Computed values

| compound | method | modulus of rigidity [GPa] | Young's modulus [GPa] |
|---|---|---|---|
| trirutile nickel tantalate | r2SCAN+U | 95 | 249 |